post-reaction complex for the gas-phase ligand metathesis Al(C2H5)3 + AlH3 → AlH(C2H5)2 + AlH2(C2H5), spin-zero state | PBE0-D3(BJ)//ωB97X-D3(BJ) (remark: not checked against measurements) | enthalpy at 298 K with respect to the infinitely separated reactants -153.1 kJ mol⁻¹
layered hexagonal (held flat) Al0.67Sc0.33N with compensating vacancies on 2.08% of the cation sites and compensating vacancies on 2.08% of the N sites, stress-free, one quasi-random Al31Sc16N47 cell | DFT-PBEsol (remark: not checked against measurements) | total energy difference with respect to the wurtzite phase 22.2 meV per formula unit
low-density a-InGaZnO4 model with ρ = 5.53 g·cm⁻³, In atom (neighbours O at 2.07, 2.14, 2.32 and 2.52 Å; H at 1.69 Å; nearest metal Zn at 3.17 Å; 1.69 Å from the defect) at an O vacancy holding two H (charge 0; as two H on metals; the missing O was bonded to 2 In and 2 Zn; nearest metals In at 2.0 Å, Zn at 2.2 Å, In at 2.3 Å, Zn at 2.5 Å and Zn at 3.5 Å) | DFT-r2SCAN (remark: not checked against measurements; a learned potential made the glass; with the core hole its sign may differ) | ΔEB(In 1s, initial state) with respect to the pristine-film In average 0.19 eV | initial-state contribution to the In 1s binding energy shift, referenced to the same atom with no defect present -0.15 eV
hydroxylated MgO(111), with 13.1 bridging OH per nm², band of the Mg-O stretch of OH bonded to three Mg (2 modes per cell) at the reacting site after the step O-H* + MoO2Cl2 → O-MoO2Cl* + HCl, supercell cross-section 0.9 nm² | DFT-PBEsol (remark: not checked against measurements; the product may have lower forms; less sure, as it couples to atoms that were held) | out-of-plane IR intensity per cell 0.4 km/mol
SiO2 on Si(001) under 1.5% biaxial tension, O atom (bonded to 2 Si at 1.61 to 1.62 Å with an angle of 156°; 3.7 Å from the defect's centre; 2.1 Å into the amorphous SiO2 from the interface) at a Si dangling bond (backed by three Si) (charge 0; spin moment 1 μB; 0.9 Å into the Si from the interface) in a stack | PBEsol ΔSCF on HSE06 geometries (remark: atoms' shifts narrowly missed their lab check; one small model of the interface) | O 1s binding energy shift due to initial-state effects, relative to the line averaged over the interior of the amorphous SiO2 before the defect is introduced 0.20 eV | total minus initial-state O 1s BE shift, both measured from the mean line inside the amorphous SiO2 with the defect absent -0.32 eV
O_i in an Mo(110)/a-Al2O3/Mo(110) stack, 2.1 Å from the outermost atomic plane of the electrode at interface 1, 8.9×10¹³ cm⁻² | DFT-PBEsol (remark: one site in one model) | number of electrons transferred from the defect to the electrode (Bader) -0.54 | net Bader charge of the O atom -1.60 e
loss of one H atom from adsorbed CH3C(CH2)CH3 to the W(110) surface, leaving CH3C(CH)CH3* and H* | rev-vdW-DF2 (remark: not checked against measurements) | reaction energy at infinite separation of the adsorbed species -0.49 eV
TaBr5 on the Al-terminated (110) surface of Al3Ta | rev-vdW-DF2 (remark: this method missed its lab check) | binding energy to the surface (negative if bound) -2.36 eV | formation energy w.r.t. Ta(s) + HBr(g) + H2(g) -6.28 eV
Ir_3 on the (101) surface of α-cristobalite SiO2 bearing 4.9 F atoms per nm², minimum-energy configuration found, non-reacted with the surface | r2SCAN+rVV10 (remark: this method missed its lab check; an atom lies within the surface; rests on an intact structure that is metastable against reacting with the surface) | energy gain per atom on clustering of isolated adatoms (positive if clustering is favorable) 2.29 eV | detachment energy of one atom to an isolated adatom 3.53 eV
alpha-Al2O3 (space group R-3c), Si on Al's site next to a vacancy of Al, charge -1, spin 1/2, about C1 symmetry, nucleus: O with 4 Al at 1.86 to 2.01 Å, 2.5 Å from the atom with the most spin | PBEsol on HSE06 geometries | isotropic ¹⁷O HFCC -9.94 MHz | uniaxial hyperfine constant b of the oxygen-17 nucleus (A∥ = a + 2b) -20.8 MHz | electric quadrupole interaction constant eQV_zz/h of O-17 -1.13 MHz | Voronoi atomic spin population ρ 0.127 electrons
acetylacetone (enol) adsorbed on bare AlN(10-10), coverage 1.08 per nm², reacted: split into C5H7O2 (on Al and N) and H (on N), 1 O-H bond opened | RPBE-D3//r2SCAN+rVV10 (remark: not checked against measurements; other products may be lower) | ΔE_ads, reactive, from the gas phase (exothermic < 0) -4.43 eV
gas-phase dissociative ionization e⁻ + HfF4(PMe3) → HfF3(PMe3)⁺ + F + 2 e⁻ | PBE0-D3(BJ)//ωB97X-D3(BJ) (remark: not checked against measurements) | thermochemical reaction threshold ΔE(0 K) 12.03 eV
elementary step SiClF2* + * → SiF2* + Cl* on NbSi2(10-12) with Si termination | rev-vdW-DF2 (remark: not checked against measurements) | reaction energy at infinite separation of the adsorbed species -0.27 eV
the gas-phase dissociative ionization e⁻ + NiCl2(py) → NiCl(py) + Cl⁺ + 2 e⁻, py: pyridine | PBE0-D3(BJ)//ωB97X-D3(BJ) (remark: not checked against measurements) | thermochemical reaction threshold ΔE(0 K) 16.39 eV
N_O defect in a-In-Ga-O (In/Ga = 1/1), charge +1, as N bonded to an O, with O bonded to Ga at 1.98 Å, Ga at 2.12 Å, and N bonded to Ga at 1.97 Å, Ga at 2.01 Å, In at 2.25 Å | DFT-r2SCAN (remark: a learned potential made the glass) | d_O-N 1.441 Å | highest harmonic LVM wavenumber of the defect in a rigid host 941 cm-1 | Bader effective charge of that O -0.87 e | Bader effective charge of that N -0.87 e
a-InGaZnO (In:Ga:Zn = 4:2:3), Zn atom (bonded to 3 O; to 4 O without the defect; 3.98 Å from the defect) at interstitial H (charge -1; as H on metal; nearest metals Ga at 1.8 Å, In at 1.8 Å, Zn at 2.5 Å, In at 2.8 Å and Ga at 2.8 Å) | DFT-r2SCAN (remark: such values missed their lab check; a learned potential made the glass; usually not the lowest form at this charge) | C_Q(⁶⁷Zn) 45.9 MHz | EFG asymmetry parameter η 0.14
gaseous ZnMe2(SMe2)⁺, doublet, cation of: (dimethyl sulfide)dimethylzinc | ωB97X-D3(BJ) | highest methyl ligand spin population (Hirshfeld) 0.71 | Hirshfeld spin population on the dimethyl sulfide ligand 0.02
Si(111), with one Cl on each top Si atom, etch step (*Si)3SiCl + HF(g) → (*Si)2SiClF + *SiH (HF breaking the Si-Si back bond), 1.15 nm² cell | HSE06-D3(BJ)//r2SCAN+rVV10 (remark: not checked against measurements; other bonds change too) | reaction energy relative to the separated reactants 0.40 eV
Ru(CH2C(CH)CH2)(CO)3 adsorbed on Ru(0001) precovered with 12.6 O per nm², cell cross-section 1.59 nm^2 | rev-vdW-DF2 | shortest bond from adsorbate Ru to surface Ru 2.70 Å | minimum adsorbate–surface C–Ru distance 2.08 Å | longest ruthenium-carbon bond length in the adsorbate 2.21 Å | length of the longest C-C bond within the adsorbed species 1.47 Å | d(C–O) in the adsorbate 1.15 Å
excess hydrogen atom in a-WSi2, in one cell, at the most stable site, with nearby atoms W 1.78, Si 1.79, Si 2.55 Å away, without zero-point energy | DFT-r2SCAN (remark: not checked against measurements; a learned potential made the glass) | energy change per atom on dissolving from H2 gas into the most stable site 0.02 eV
monoclinic hafnium oxide (space group P21/c), tungsten on the hafnium site (WHf), charge +1, spin 1/2, about C1 symmetry, nucleus: O with 1 W at 2.05 Å and 3 Hf at 2.18 to 2.29 Å, 2.05 Å from the atom with the most spin | r2SCAN on HSE06 geometries | electric quadrupole interaction constant eQV_zz/h of O-17 -2.34 MHz | Voronoi atomic spin population ρ 0.024 electrons
reaction SiBr2Cl* → SiBr2* + Cl* on Si-terminated ZrSi2(021) (axes c < a < b) | r2SCAN+rVV10//rev-vdW-DF2 (remark: not checked against measurements) | reaction energy at infinite separation of the adsorbed species -0.77 eV
amorphous WO3 with 4.1 × 10¹⁴ OH/cm² (model of W native oxide), reaction O-H* + Ru(dmpd)2 → O-Ru(dmpd)* + Hdmpd (Ru(dmpd)2 = bis(2,4-dimethylpentadienyl)ruthenium), simulation cell cross-section 1.46 nm² | rev-vdW-DF2//r2SCAN+rVV10 (remark: not checked against measurements; one patch of a glass that a learned potential made) | reaction energy to the adsorbed products, relative to the separated reactants -1.16 eV | reaction energy from the separated reactants to the separated products -0.14 eV | by-product desorption energy 1.01 eV
indium and tantalum co-doped tetragonal-phase ZrO2 (P42/nmc), at 6.25% and 6.25% of cation sites, respectively, fully relaxed, single Zr28In2Ta2O64 SQS | r2SCAN+rVV10 | mean Bader charge on In atoms 2.03 e | mean Bader charge on Zr atoms 2.70 e | mean Bader charge on Ta atoms 3.03 e | mean Bader charge on O atoms -1.34 e
Na + Cl system (two neutral atoms in free space), lowest electronic state found, relative to the separated-atom limit | scalar-relativistic LDA (remark: not checked against measurements) | potential energy of interaction with the atoms 0.4 Å apart 899.8 eV | potential energy of interaction with the atoms 0.45 Å apart 688.3 eV | potential energy of interaction with the atoms 0.5 Å apart 517.7 eV | potential energy of interaction with the atoms 0.6 Å apart 288.6 eV | potential energy of interaction with the atoms 0.7 Å apart 167.9 eV | potential energy of interaction with the atoms 0.8 Å apart 102.8 eV
an isolated pair of neutral N and Si atoms, lowest electronic state found, spin-unrestricted | scalar-relativistic r2SCAN | total spin squared ⟨S²⟩ at an interatomic distance of 0.9 Å 0.76 | total spin squared ⟨S²⟩ at an interatomic distance of 1 Å 0.76 | total spin squared ⟨S²⟩ at an interatomic distance of 1.1 Å 0.76 | total spin squared ⟨S²⟩ at an interatomic distance of 1.2 Å 0.76 | total spin squared ⟨S²⟩ at an interatomic distance of 1.3 Å 0.76 | total spin squared ⟨S²⟩ at an interatomic distance of 1.4 Å 0.77
[Cu(CH4N2O)(H2O)5]²⁺ in aqueous solution, octahedral, doublet, ligand bound by 1 carbonyl O; ligand, in any protonation state: urea | B3LYP-D4/C-PCM with no outer waters | largest harmonic vibrational wave number ν̃ 3840 cm-1
a 6-atom Mo cluster on bare RuAl(110), lowest form found, unreacted with the surface | RPBE (remark: the same calculation in r2SCAN+rVV10 missed its lab check) | energy gain per atom on clustering of isolated adatoms (positive if clustering is favorable) 0.44 eV | detachment energy of one atom to an isolated adatom 0.44 eV | per-atom energy with the bulk metal as zero 0.97 eV | Eb/n relative to isolated gas-phase atoms (positive = bound) 4.68 eV | energy to split into supported clusters of 4 and 2 atoms 1.06 eV | energy to split into supported clusters of 3 and 3 atoms 0.95 eV
MnCl2(10-14) facet, reaction Mn* + NH3(g) → Mn(NH3)* at a top Mn atom (originally bonded to 5 Cl), 1.58 nm^2 surface supercell | rev-vdW-DF2//r2SCAN+rVV10 (remark: not checked against measurements) | reaction energy of ligand uptake -0.97 eV
diamond-cubic germanium, interstitial arsenic (As_i) | DD-RSH-CAM (remark: an unsure finite-size correction; a lower state may be missing; spin-orbit coupling matters here, and is left out; this method missed its lab check) | (+/−) charge transition level above the VBM 0.36 eV | (+/−) charge transition level below the CBM 0.36 eV
the gas-phase dissociative electron attachment e⁻ + GeH(NH2) → Ge(NH2)⁻ + H | B2GP-PLYP-D3(BJ)//ωB97X-D3(BJ) (remark: not checked against measurements) | thermochemical reaction threshold ΔE(0 K) 2.69 eV
C-decorated 52.2° Σ75 (3 -4 0)/(2 -11 10) asymmetric GB of CsCl-structured NiAl, energetically lowest configuration sampled, 4.88 solute atoms per square nanometre | DFT-PBEsol (remark: not checked against measurements; the solute changed the boundary's structure; a lower structure may exist) | mean energy change per solute atom on segregation from its lowest-energy site in bulk NiAl (negative if trapped) -1.86 eV